Simulation summary

bare Ru(0001), reaction Hf(NEtMe)4 → C12H31HfN4* + H* (by C-H scission; Hf(NEtMe)4 = tetrakis(ethylmethylamido)hafnium) at a full inhibitor layer of bis(dimethylamino)dimethylsilane (bound by SiMe2(NMe2)2 → SiC6H17N2* + ½ H2; 1.9 per nm²), 1.57 nm² cell, gas at 10 Pa; transition-state theory on optB88-vdW//r2SCAN+rVV10 (remark: not checked against measurements; the inhibitors move aside, over an unknown barrier; with estimated vibrations); Arrhenius activation energy of the surface reaction starting from the adsorbed state at 250 °C: 1.17 eV; log10 of the first-order rate constant for reaction of the adsorbed species, in s⁻¹, at 250 °C: -1.5; log10 of the reverse rate constant in s⁻¹ at 250 °C: 6.8; lg of the reactive collision probability at the surface at 250 °C: -12.9
amorphous indium zinc oxide with an atomic In:Zn ratio of 2:1, nearest metal to an H on metal at interstitial H (charge -1); r2SCAN ΔSCF (remark: not checked against measurements; a learned potential made the glass; most sites probably have a lower form); Zn 2p ΔBE spread (1σ over the 4 selected sites that are Zn): 0.20 eV